First-principles data

Task: estimate the RPBE+D3 result for a neutral In-on-Te antisite (next to 3 Ga) in InGa3Te2Se2 [P3m1] (32-atom cell, from the pure elements) (remark: doubtful: it includes the strain energy of another functional's geometry).
Answer: defect formation enthalpy ΔHf 1.8 eV

Q: What does optB88-vdW give for a neutral B interstitial in delta-AuSn [P63/mmc] (32-atom simulation cell, Au-rich chemical potentials) (remark: doubtful: it includes the strain energy of another functional's geometry)?
A: The defect formation enthalpy ΔHf is 2.8 eV.

Q: What does vdW-DF give for a neutral Li vacancy (next to 6 Li and 4 N) in Li16Nb2N8O [R-3] (27-atom cell, from the pure elements)?
A: The defect formation enthalpy ΔHf is 2.6 eV.

Task: estimate the PET-OMat-S+D3(BJ) (machine-learned potential) result for a neutral S vacancy (site 3 of 4) in ordered Hf0.5Zr0.5S2 [P-3m1] (36-atom host supercell, chemical potentials taken from the elemental phases).
Answer: defect formation enthalpy ΔHf 3.3 eV